{"formula": "monoclinic TaPt5", "sg": "C2/m", "case": "+3% (001) biaxial strain, out-of-plane dimension fixed", "xc": "DFT (r2SCAN)", "near-Fermi-level density of states (DOS, window half-width ≈ 0.2 eV) [states/eV per atom]": 0.667, "energy difference ΔE with respect to the unstrained lattice [meV per atom]": 47.25, "⟨σ_∥⟩ (tension positive) [GPa]": 14.92}
{"formula": "monoclinic CaMgK2I6", "sg": "Pm", "xc": "r2SCAN+rVV10", "average volume per atom [Å³ per atom]": 39.0}
{"formula": "Ni4AgSb", "sg": "C2/m", "xc": "hybrid DFT (HSE06)", "calculated band gap E_g [eV]": 0.00}
{"formula": "tetragonal Cs2Ca2AsP", "sg": "P4mm", "xc": "DFT-PBEsol", "formation energy from the elements [eV/atom]": -0.85}
{"formula": "trigonal BaLuO6Br", "sg": "P312", "case": "at 6 gigapascals", "xc": "DFT (LDA)", "average volume per atom [Å³ per atom]": 14.1}
{"formula": "tetragonal ZrVAg", "sg": "P4/nmm", "case": "at 2.5 gigapascals", "xc": "AM05", "average volume per atom [Å³ per atom]": 16.9}
{"formula": "orthorhombic Pb2Sb2O4BrCl", "sg": "Amm2", "case": "+1.6% strain along [001], no Poisson relaxation", "xc": "DFT-PBEsol", "remark": "without LO-TO splitting", "ω_max(Γ) [cm⁻¹]": 548}
{"formula": "rhombohedral SnZn3Se4", "sg": "R3m", "xc": "CAM-B3LYP", "average volume per atom [Å³ per atom]": 26.5}